First-principles data

Formula & Space group & System & Theory & Calculated largest eigenvalue gap in the neighborhood of the Fermi level [eV] & Calculated energy separation between the highest filled and lowest empty states [eV] & expt. \\
\hline
YAG (yttrium aluminum garnet) & - & Sc substituting for Y, 1 out of 12 & HSE06 & 6.162 & 6.162 & undoped Y3Al5O12 (garnet, Ia-3d): optical gap 6.2 eV (approximate, ultraviolet absorption) \\
Mg$_{2}$SiTe$_{4}$ & No. 121 & neutral vacancy on the Mg sublattice, 56-atom supercell & LAK & 1.861 & 0.000 & - \\
tungsten(VI) oxytetrachloride & No. 79 & - & SCAN & 2.066 & 2.066 & - \\
BaPbZr$_{2}$O$_{6}$ & No. 8 & neutral interstitial H, 30-atom supercell & PBEsol & 2.303 & 0.000 & - \\
chalcopyrite zinc silicon arsenide & - & In substituting for Si, 1 out of 8 & TM & 1.116 & 0.000 & undoped ZnSiAs2 (I-42d): band gap 1.74 eV \\
Ba$_{2}$InSbSe$_{5}$ & No. 4 & Al substituting for In, doped with 25% aluminum & HSE06 & 1.433 & 1.433 & undoped Ba2InSbSe5 (orthorhombic): band gap 1.92 eV \\
HgZn2Te3 & Cm & Se substituting for Te (site 1 of 6), 1 in 18 & DSH & 1.581 & 1.581 & - \\
βII-lithium manganese orthosilicate & - & neutral vacancy on the O sublattice (site 1 of 3), 32-atom supercell & HLE16 & 2.741 & 2.741 & - \\
Pb3SSeTe & P2_1/m, monoclinic & I-on-Se substitution, 1 out of 4 & HSE06 & 1.078 & 0.000 & - \\
CsC$_{2}$N$_{5}$ & No. 15 & Ge substituting for C (3-fold site), doped with 12.5% germanium & WC & 2.644 & 2.644 & - \\
MgNiO$_{3}$ & No. 148 & neutral vacancy on the O sublattice, 40-atom supercell & GW (G0W0 from r²SCAN) & 1.965 & 1.965 & - \\
ZrTi$_{2}$Sn$_{2}$Se$_{10}$ & - & Pb substituting for Sn in a sheet, 1 out of 6 & HSE06 & 0.714 & 0.714 & - \\
Na2CaZn2O4 & C2/m & neutral Zn interstitial, 27-atom cell & r²SCAN-L & 1.634 & 1.634 & - \\
TiSn$_{4}$Se$_{10}$ & - & neutral vacancy on the Se sublattice (site 1 of 5) in a sheet, 30-atom supercell & HISS & 1.037 & 1.037 & - \\
AlB2As3 & P3m1 & - & HSE06 & 0.988 & 0.988 & - \\
InBiSe$_{2}$ & No. 160 & neutral vacancy on the Se sublattice (site 1 of 2), 28-atom supercell & HSE06 & 0.323 & 0.323 & - \\